Calculated properties

Formula, Symmetry, Functional, ΔHf [eV per atom]
ScAg3GaBi3, P4mm, r2SCAN+rVV10, -0.2
SrZnSb3, Pbcm, DFT (r2SCAN), -0.4
AsTeO4Br, Pnma, r2SCAN+rVV10, -1.0
BeTe4SeO10F4, Pm, HSE06+D3, -1.4
Ga2Ge3N4, R-3m, DFT (r2SCAN), -0.1
Sr3Y2P4, Cmcm, DFT (r2SCAN), -1.5
TiTa2AgZnSn2Ge, P4, DFT (r2SCAN), -0.2
(H3O)Fe2O(AsF5)(AsF6)3F2, P2_1/m, r2SCAN+U+rVV10, -2.1
LiAgZr2N2S2, Pm, DFT (r2SCAN), -1.5
GaTa3N6, P1, DFT (r2SCAN), -1.1
Nb6Si, C2/m, DFT (r2SCAN), -0.3
MnCoB4, Pmn2_1, DFT (r2SCAN), -0.2
CaScCF, I4_1/a, DFT (r2SCAN), -1.8
AlTiTaN4, I-4m2, DFT (r2SCAN), -1.2
InZrTaN4, Imma, DFT (r2SCAN), -1.1
MnCuZnP2, P2_1, r2SCAN+rVV10, -0.3